Calculated properties

B2GP-PLYP-D3(BJ)//ωB97X-D3(BJ) predicts that the gas-phase dissociative electron attachment e⁻ + Cu(acac)(OH2) → Cu(OH2)⁻ (as loosely held pieces) + acac (acac: acetylacetonato) (remark: not checked against measurements) has a thermochemical threshold at 0 K of 2.73 eV.
r2SCAN-D4//ωB97X-D3(BJ) gives the gas-phase dissociative ionization e⁻ + SiMe3(O2CH) → SiMe3 + O2CH⁺ (rearranged) + 2 e⁻ (remark: not checked against measurements) a thermochemical threshold at 0 K of 12.75 eV.
r2SCAN-D4//ωB97X-D3(BJ) predicts that the gas-phase ion-pair dissociation e⁻ + N2H → N2⁺ + H⁻ + e⁻ (parent molecule: diazenyl radical) (remark: not checked against measurements; the neutral has a lower form) has a thermochemical threshold at 0 K of 14.84 eV.
PBE0-D3(BJ)//ωB97X-D3(BJ) gives the gas-phase ion-pair formation e⁻ + Rh(Me-amd)(CO)2 → Rh(CO)2⁺ + Me-amd⁻ + e⁻ (Me-amd: N,N'-dimethylacetamidinato) (remark: not checked against measurements; a ground state's spin is unsure) a thermochemical threshold at 0 K of 10.02 eV.
B2GP-PLYP-D3(BJ)//ωB97X-D3(BJ) gives the gas-phase dissociative electron attachment e⁻ + Zr(MeCp)2Me → Zr(MeCp)Me⁻ + MeCp (remark: not checked against measurements; a ground state's spin is unsure) a thermochemical threshold at 0 K of 4.52 eV.
r2SCAN-D4//ωB97X-D3(BJ) predicts that the gas-phase dissociative electron attachment e⁻ + MoCp(allyl) → MoCp⁻ + allyl (remark: not checked against measurements; a ground state's spin is unsure) has a thermochemical threshold at 0 K of 2.37 eV.
PBE0-D3(BJ)//ωB97X-D3(BJ) gives the gas-phase ion-pair dissociation e⁻ + TaClBr4 → TaBr4⁺ + Cl⁻ + e⁻ (remark: not checked against measurements) a thermochemical threshold at 0 K of 6.90 eV.
CCSD(T)//ωB97X-D3(BJ) gives the gas-phase dissociative electron attachment e⁻ + mmp → CH3OCH2C(O)CH3 + CH3⁻ (parent molecule: 1-methoxy-2-methyl-2-propoxyl radical) (remark: not checked against measurements) a thermochemical threshold at 0 K of 0.13 eV.
r2SCAN-D4//ωB97X-D3(BJ) gives dissociative electron attachment to gas-phase WHF2 yielding F⁻ and WHF (remark: not checked against measurements; a ground state's spin is unsure) a thermochemical threshold at 0 K of 2.62 eV.
r2SCAN-D4//ωB97X-D3(BJ) gives the gas-phase ion-pair formation e⁻ + SiH(OEt)3 → SiH(OEt)2⁺ + OEt⁻ + e⁻ (remark: not checked against measurements) a thermochemical threshold at 0 K of 9.64 eV.
B2GP-PLYP-D3(BJ)//ωB97X-D3(BJ) predicts that dissociative ionization of gaseous LaO(OH) by electron impact to give LaO + OH⁺ + 2 e⁻ (remark: not checked against measurements) has a thermochemical threshold at 0 K of 17.60 eV.
CCSD(T)//ωB97X-D3(BJ) gives the gas-phase dissociative electron attachment e⁻ + AlMeI → AlI + CH3⁻ (remark: not checked against measurements) a thermochemical threshold at 0 K of 1.43 eV.
B2GP-PLYP-D3(BJ)//ωB97X-D3(BJ) predicts that the gas-phase dipolar dissociation e⁻ + Ir(CO)(PH3) → Ir(CO)⁻ + PH3⁺ + e⁻ (remark: not checked against measurements; includes a large, rough spin-orbit shift) has a thermochemical threshold at 0 K of 10.10 eV.
ωB97M-V//ωB97X-D3(BJ) gives the gas-phase EI fragmentation WCl3Br2 + e⁻ → [WCl2Br2]⁺ + Cl + 2e⁻ (remark: not checked against measurements) a thermochemical threshold at 0 K of 10.70 eV.
r2SCAN-D4//ωB97X-D3(BJ) gives the electron-induced breakup of a free Al(AsH3) molecule into atomic aluminum, the AsH3⁺ cation and 2 outgoing electrons (remark: not checked against measurements) a thermochemical threshold at 0 K of 10.05 eV.
CCSD(T)//ωB97X-D3(BJ) predicts that the gas-phase ion-pair formation e⁻ + AlMe2(OiPr) → AlMe2⁺ + OiPr⁻ + e⁻ (remark: not checked against measurements) has a thermochemical threshold at 0 K of 9.53 eV.
r2SCAN-D4//ωB97X-D3(BJ) gives the gas-phase dissociative ionization e⁻ + SnMeI3 → SnI3⁺ + CH3 + 2 e⁻ (remark: not checked against measurements) a thermochemical threshold at 0 K of 10.08 eV.
PBE0-D3(BJ)//ωB97X-D3(BJ) predicts that the gas-phase EI fragmentation pathway NiCl(OH) + e⁻ → [NiCl]⁺ + OH + 2e⁻ (remark: not checked against measurements) has a thermochemical threshold at 0 K of 12.79 eV.
r2SCAN-D4//ωB97X-D3(BJ) gives the gas-phase dissociative electron attachment e⁻ + CrO2F2 → CrOF2 + O⁻ (remark: not checked against measurements; the double hybrid and the other functionals disagree) a thermochemical threshold at 0 K of 3.29 eV.
ωB97M-V//ωB97X-D3(BJ) gives the ionizing collision of an electron with a free ReF4 molecule producing ReF3 + F⁺ + 2e (remark: not checked against measurements) a thermochemical threshold at 0 K of 21.99 eV.
CCSD(T)//ωB97X-D3(BJ) predicts that the gas-phase dissociative ionization e⁻ + GaMe3(C2H4) → GaMe2(C2H4) + CH3⁺ + 2 e⁻ (remark: not checked against measurements) has a thermochemical threshold at 0 K of 12.59 eV.
B2GP-PLYP-D3(BJ)//ωB97X-D3(BJ) predicts that the gas-phase dissociative ionization e⁻ + ZnMe(SH) → ZnMe + SH⁺ + 2 e⁻ (remark: not checked against measurements) has a thermochemical threshold at 0 K of 13.94 eV.
CCSD(T)//ωB97X-D3(BJ) gives the gas-phase ion-pair dissociation e⁻ + NbF5 → NbF4⁺ + F⁻ + e⁻ (remark: not checked against measurements) a thermochemical threshold at 0 K of 10.18 eV.
B2GP-PLYP-D3(BJ)//ωB97X-D3(BJ) gives the gas-phase dissociative ionization e⁻ + InMe(NH2)2 → InMe(NH2) + NH2⁺ + 2 e⁻ (remark: not checked against measurements) a thermochemical threshold at 0 K of 14.19 eV.